Sn₄PbS₂Te₃ (No. 139) by DFT-PBEsol → minimum optical phonon frequency ω_min at the Γ point (imaginary modes negative) -94.89 cm⁻¹
Cr₂U (No. 227) by PET-OMat-S (machine-learned potential) → minimum optical phonon frequency ω_min at the Γ point (imaginary modes negative) 54.15 cm⁻¹
AlCoPtY₃Mg₃ (No. 174) by MACE-MPA-0 (machine-learned potential) → minimum optical phonon frequency ω_min at the Γ point (imaginary modes negative) 76.46 cm⁻¹
FeSc₂Mg (No. 123), biaxial ε∥ = +1%, (001) plane by DFT-HSE06 → minimum optical phonon frequency ω_min at the Γ point (imaginary modes negative) 160.9 cm⁻¹
ZnPd₂Ba (No. 59) by SevenNet-l3i5 (machine-learned potential) → minimum optical phonon frequency ω_min at the Γ point (imaginary modes negative) 43.16 cm⁻¹
GaIn₂La₃ (No. 164) by MACE-MPA-0 (machine-learned potential) → minimum optical phonon frequency ω_min at the Γ point (imaginary modes negative) 52.54 cm⁻¹
WZrN₂ (No. 174) by MACE-MPA-0 (machine-learned potential) → minimum optical phonon frequency ω_min at the Γ point (imaginary modes negative) 43.41 cm⁻¹
ZrTlAg₃S₄ (No. 215) by DFT-PBEsol → minimum optical phonon frequency ω_min at the Γ point (imaginary modes negative) 43.19 cm⁻¹, mean electronic dielectric constant ε∞ 6.196, polarization-averaged long-wavelength refractive index 2.489, Δn (ne − no) 0.000